HISS run on Si dangling bond (backed by two N and one O) near the interface of SiO2 on Si3N4, 0.7 Å into the amorphous Si3N4 from interface 2 (remark: one site in one model; its depth differs with its charge; the same calculation in HSE06 missed its lab check) finished: ε(+1/0) − E_VBM, a-Si3N4 = 2.40 eV
HSE06 run on an N vacancy near the interface of amorphous Al2O3 on amorphous Si3N4, 0.2 Å into the amorphous Si3N4 from interface 2, at a site bonded to 2 Al + 2 Si (remark: one site in one model; a metastable level; the defect moves or rebonds away from this site; includes a wider rearrangement of the stack; this method missed its lab check) finished: ε(+2/+1) − E_VBM, a-Si3N4 = 0.93 eV, (+2/+1) charge transition level below the CBM of amorphous Si3N4 = 3.52 eV, ε(+2/+1) − E_VBM, a-Al2O3 = 3.07 eV, (+2/+1) charge transition level below the CBM of amorphous Al2O3 = 2.37 eV